interstitially incorporated V in amorphous Ru$_{46}$W$_{28}$N$_{26}$, relaxation started from the biggest holes in the network, averaged over sites by PBEsol on r2SCAN geometries (remark: not checked against measurements; a learned potential made the glass; the glass settled further at some sites) -> solution energy referenced to bulk V -1.05 eV
NiCl2 adsorbed on Al-terminated Ni2Al3(10-11) by optB88-vdW//rev-vdW-DF2 (remark: the same calculation in rev-vdW-DF2 missed its lab check on binding energies) -> harmonic ΔG$_{ads}$ at 200 °C, 10 Pa -4.27 eV, harmonic ΔG$_{ads}$ at 300 °C, 10 Pa -4.01 eV, harmonic ΔG$_{ads}$ at 400 °C, 10 Pa -3.75 eV
amorphous 1:2:1 indium-gallium-zinc oxide, O atom (neighbours Ga at 1.85 Å (which has 4 O), Ga at 1.86 Å (5 O), Zn at 2.08 Å (4 O); 3.37 Å from the defect) at an O vacancy with one H 3.9 Å away (charge -1; as H on metal; the missing O was bonded to 1 In and 2 Ga; the metals nearest to the vacant site are In at 1.4 Å, Ga at 1.7 Å, Zn at 2.2 Å, Ga at 2.8 Å and Zn at 3.6 Å) by LAK on r2SCAN geometries (remark: such values missed their lab check; a learned potential made the glass; metals trap two of the electrons, and in HSE06 such forms are almost never as stable as charge +1) -> C_Q (e²qQ/h) of ¹⁷O 4.16 MHz, quadrupolar asymmetry 0.61
RuTi (Pm-3m), N trapped at a vacancy of Ti, N next to 1 Ru and 4 Ti, one Ru atom moved from its own site to a site of Ti, including the vacancy's formation, N taken from N2 gas, removed Ti referred to the pure element by PBEsol on rescaled r2SCAN geometries (remark: not checked against measurements) -> dissolution energy neglecting zero-point vibrations 2.81 eV, solution energy including r2SCAN zero-point energy 2.84 eV